ZnCdS2 (I-42d, #122) by DFT-r2SCAN -> energy of formation -0.91 eV per atom
InNaSTe (Cc, #9) by WC (remark: doubtful: it includes the strain energy of another functional's geometry) -> energy of formation -0.70 eV per atom
HfK2I6 (R-3, #148) by vdW-DF -> energy of formation -1.60 eV per atom
V3Ti3C5N (P4/mmm, #123) by DFT-r2SCAN -> energy of formation -0.92 eV per atom
NbAl2KO6 (R3, #146) by DFT-r2SCAN -> energy of formation -2.81 eV per atom
WB2 (R-3m, #166) by DFT-r2SCAN -> energy of formation -0.34 eV per atom
GaIn3Te2S2 (Cm, #8) by PET-OMat-S+D3(BJ) (machine-learned potential) -> energy of formation -0.42 eV per atom
LaZn2Ca (Fm-3m, #225) by PET-OMAD-S (machine-learned potential) -> energy of formation -0.31 eV per atom
AlNbZrC (P6_3mc, #186) by SCAN+rVV10 (remark: doubtful: it includes the strain energy of another functional's geometry) -> energy of formation -0.70 eV per atom
CoRhSrP2 (I-4m2, #119) by DFT-PBEsol -> energy of formation -0.92 eV per atom
YGaCO (R-3m) by DFT-r2SCAN -> energy of formation -1.56 eV per atom
In2MgSiO6 (R3, #146) by MACE-MPA-0+D3(BJ) (machine-learned potential) -> energy of formation -2.35 eV per atom
SnSc2C (R-3m, #166) by DFT-r2SCAN -> energy of formation -0.82 eV per atom
Cu4AgTa (F-43m, #216) by DFT (LDA) (remark: doubtful: it includes the strain energy of another functional's geometry) -> energy of formation 0.08 eV per atom
AlAu (P6_3/mmc, #194) by OFR2 -> energy of formation -0.33 eV per atom [measured: AlAu (phase not stated): formation enthalpy = -18.5 kcal/mol (298 K)]
Al9RhMo2 (P312, #149) by vdW-DF-C09 (remark: doubtful: it includes the strain energy of another functional's geometry) -> energy of formation -0.27 eV per atom
Mg2Sn2S3Se (Pmm2, #25) by PET-MAD-S 1.6 (machine-learned potential) -> energy of formation -0.81 eV per atom
VTi5C6 (P-3m1, #164) by DFT-r2SCAN -> energy of formation -0.97 eV per atom
Mo4S5Se3 (P3m1) by HSE06+D3(BJ) -> energy of formation -0.95 eV per atom
Mg2TeSe (P4/nmm, #129), 2:2 superlattice by PET-OMAD-S+D3(BJ) (machine-learned potential) -> energy of formation -1.04 eV per atom
NiCoPt2Ca2P4 (C222, #21) by DFT-r2SCAN -> energy of formation -0.85 eV per atom
Ca2Mg2Se3S (Amm2) by DFT-PBEsol -> energy of formation -1.60 eV per atom
Ga2CuPt4Y (P4/mmm, #123) by r2SCAN+SOC -> energy of formation -0.65 eV per atom
CoNiS2 (P-4m2, #115) by rVV10 -> energy of formation -0.40 eV per atom
CuY3O6 (P2/m, #10) by r2SCAN+D3(BJ) (remark: doubtful: it includes the strain energy of another functional's geometry) -> energy of formation -3.10 eV per atom
ZnCuRhMg (Pmmm, #47) by DFT-PBEsol -> energy of formation -0.31 eV per atom
MnP-type ZrTe (Pnma, #62) by DFT (LDA) -> energy of formation -0.97 eV per atom
Co6AlP4 (P-6m2, #187) by DFT (LDA) -> energy of formation -0.73 eV per atom
PdBaGe3 (I4mm, #107) by MS-B86bl -> energy of formation -0.63 eV per atom
KTlH2Cl4 (I422) by DFT-r2SCAN -> energy of formation -1.17 eV per atom
PbCuY3S7 (P6_3, #173) by PET-MAD-S 1.6 (machine-learned potential) -> energy of formation -1.60 eV per atom
TiYB4 (P6/mmm, #191) by DFT-PBEsol -> energy of formation -0.86 eV per atom